First-principles data

- intermetallic Hf2TaRh3Zn6 (space group No. 35): DFT-PBEsol aggregate compressional wave velocity VP 4.403 km/s, transverse acoustic velocity vT in polycrystalline form 2.254 km/s, Debye temperature from elastic constants 303.9 K
- ordered BaMg0.5Cd0.5 (space group No. 123): DFT-HSE06 aggregate compressional wave velocity VP 2.884 km/s, transverse acoustic velocity vT in polycrystalline form 1.781 km/s, Debye temperature from elastic constants 170.0 K
- Pd12PtCuVTa (space group No. 71): DFT-PBEsol aggregate compressional wave velocity VP 5.020 km/s, transverse acoustic velocity vT in polycrystalline form 2.482 km/s, Debye temperature from elastic constants 341.0 K
- barium uranium nickel oxide (Ba2UNiO6) (space group No. 225): PET-OMat-S (machine-learned potential) aggregate compressional wave velocity VP 4.955 km/s, transverse acoustic velocity vT in polycrystalline form 2.670 km/s, Debye temperature from elastic constants 359.7 K
- barium silver tin germanide (Ba2Ag4Sn3Ge) (space group No. 38): DFT-PBEsol aggregate compressional wave velocity VP 3.622 km/s, transverse acoustic velocity vT in polycrystalline form 1.950 km/s, Debye temperature from elastic constants 221.6 K
- GaAlSeSTe (space group No. 9): WC aggregate compressional wave velocity VP 3.435 km/s, transverse acoustic velocity vT in polycrystalline form 2.074 km/s, Debye temperature from elastic constants 228.8 K
- sodium silver gold carbide (Na3Ag2AuC6) (space group No. 12): DFT-PBEsol aggregate compressional wave velocity VP 4.177 km/s, transverse acoustic velocity vT in polycrystalline form 2.280 km/s, Debye temperature from elastic constants 288.6 K
- Ga4AlIn5P4Sb6 (space group Cm): PET-OMat-S (machine-learned potential) aggregate compressional wave velocity VP 4.130 km/s, transverse acoustic velocity vT in polycrystalline form 2.346 km/s, Debye temperature from elastic constants 252.3 K
- NiTiGe half-Heusler: SevenNet-0 (machine-learned potential) aggregate compressional wave velocity VP 5.373 km/s, transverse acoustic velocity vT in polycrystalline form 2.267 km/s, Debye temperature from elastic constants 307.6 K
- intermetallic ZrAuGa (space group No. 216): PET-OMat-S (machine-learned potential) aggregate compressional wave velocity VP 4.406 km/s, transverse acoustic velocity vT in polycrystalline form 2.248 km/s, Debye temperature from elastic constants 272.4 K
- Zn12SbAs7O24 (space group No. 1): DFT-r2SCAN aggregate compressional wave velocity VP 3.580 km/s, transverse acoustic velocity vT in polycrystalline form 1.985 km/s, Debye temperature from elastic constants 263.6 K
- In2Na2AsP (space group No. 2): DFT-PBEsol aggregate compressional wave velocity VP 3.533 km/s, transverse acoustic velocity vT in polycrystalline form 1.869 km/s, Debye temperature from elastic constants 210.9 K